{"formula": "CdMg6S8Zn", "sg": "P4/mmm, No. 123", "case": "neutral magnesium vacancy defect (site 2 of 3), supercell size: 32 atoms, reference: pure elements", "xc": "PBEsol", "formation energy [eV]": 5.06}
{"formula": "Sr2Pd4Ge3Si", "sg": "P-4m2", "case": "neutral Ge vacancy (5-fold site), 30-atom cell, from the pure elements", "xc": "SOGGA", "remark": "doubtful: it includes the strain energy of another functional's geometry", "formation energy [eV]": 2.14}
{"formula": "AlGa2Te3", "sg": "C2/m, No. 12", "case": "neutral oxygen interstitial, supercell size: 36 atoms, reference: pure elements", "xc": "PBEsol", "remark": "doubtful: it includes the strain energy of another functional's geometry", "formation energy [eV]": -3.23}
{"formula": "C2Ge2Si3Sn", "sg": "Fmm2, No. 42", "case": "neutral interstitial silicon, supercell size: 32 atoms, reference: pure elements", "xc": "PET-OMat-S (machine-learned potential)", "formation energy [eV]": 1.59}